Computed values

Calculations on Y2NiSi2 [C2/m] with rVV10 (remark: doubtful: it includes the strain energy of another functional's geometry) yield a formation energy of -0.7 eV per atom.
With PBEsol, we obtain for a (001) slab of LiVSi$_{2}$O$_{6}$ [C2/c, monoclinic] (9.9 Å thick film) a net magnetic moment of 0.2 μB per atom.